hexagonal WC (space group P6̄m2), dilute solid solution of tellurium by DFT (r2SCAN) (remark: it replaces W; with a chemical potential of -0.35 eV for the replaced atom) => enthalpy of solution from the pure element 7.02 eV
monoclinic HfO₂ (space group P2₁/c), point defect Nᵢ by r2SCAN with HSE06 band edges (remark: further charges may be stable) => (0/1-) defect level above the top of the valence band 2.44 eV, (0/1-) defect level below the bottom of the conduction band 3.25 eV, (1-/3-) defect level above the top of the valence band 3.80 eV, (1-/3-) defect level below the bottom of the conduction band 1.89 eV
alpha-MnF₄, neutral point defect V(F), Wyckoff position 16f (0.03, 0.36, 0.8), in the F-rich limit by r2SCAN+U => formation energy 1.66 eV
Bi₂S₆O₂₁ (space group P1̄), neutral point defect V(S), Wyckoff 2i, x = 0.2, y = 0.67, z = 0.91, sulfur-rich growth by DFT (r2SCAN) => formation energy 6.94 eV
RuSi₀.₂₃₃Zr₀.₇₆₇ (space group Pm3̄m), random solid solution by DFT (r2SCAN) => alloy mixing energy E_mix 22.3 meV atom⁻¹, alloy interaction parameter 0.250 eV per shared site, ρ_calc 9.12 g/cm^3, unit-cell volume increase over the Vegard value 0.7 %
Ca₂Ge₇O₁₆(110) surface (space group P4̄b2), top layer 4 O, then 2 Ge by DFT (r2SCAN) => offset of occupied surface levels above the VB edge 1.60 eV, surface LUMO depth below the bulk conduction band minimum 0.29 eV, directionally averaged tensile surface stress 1.0 N/m
Bi₈Se₉(0001) surface (space group R3̄m), top layer Bi, then Bi and, on the other side, top layer Se, then Bi, Se, Bi, Se, Se, Bi, Se, Bi, Se and Se by r2SCAN+rVV10 => surface energy γ̄ (mean of top and bottom surfaces) 0.20 J/m^2, work of cleavage 25.0 meV/Å^2, mean direction-averaged surface stress (tensile positive) 0.7 N/m
SnBeSb₂(101) surface (space group I4̄2d), top layer a half layer of Sb, then Be by r2SCAN+rVV10 => calculated surface band gap 0.23 eV
Al₂CaTe₄ (space group P4/nbm), point defect V(Ca) by hybrid DFT (HSE06) (remark: further charges may be stable) => (2+/0) defect level above the top of the valence band 0.05 eV, (2+/0) defect level below the bottom of the conduction band 1.93 eV, (0/2-) defect level above the top of the valence band 0.44 eV, (0/2-) defect level below the bottom of the conduction band 1.54 eV
orpiment (As₂S₃), neutral point defect V(S), Wyckoff position 4e at (0.39, 0.62, 0.9), S-rich limit by r2SCAN+rVV10 => formation energy 0.94 eV
Ca₃SiO (space group Imma) by r2SCAN with HSE06 band edges => p-type doping limit above the VBM -0.77 eV, depth of the n-type pinning level below E_C -0.41 eV
Rh2TiAl (space group I4/mmm), (101) surface, ending in half a plane of Ti over Rh by DFT (r2SCAN) => surface energy σ 2.53 J/m^2
Ba₉Ge₄O(001) surface (space group I4/m), top layer Ba₉Ge₄O, then Ba₉Ge₄O, from the bulk band edges by DFT (r2SCAN) => electron affinity (EA) 2.17 eV
α-GeTe (space group R3m), point defect S(Te), at the defect's most favorable μ limit by r2SCAN+rVV10 with HSE06 band edges => formation energy at the VBM for charge state 0 0.34 eV, formation energy at the VBM for charge state -1 1.45 eV, formation energy at the VBM for charge state -2 2.37 eV
Al₂Pd₃Sr(101̄1) surface (space group P6/mmm), top layer a half layer of Al, then SrPd₂ by DFT (r2SCAN) => work function φ 3.54 eV
Cs2AgBiBr6 (space group Fm-3m), (100) surface, ending in half a plane of Cs2Br2 over AgBiBr4 by r2SCAN+rVV10 => surface energy σ 0.29 J/m^2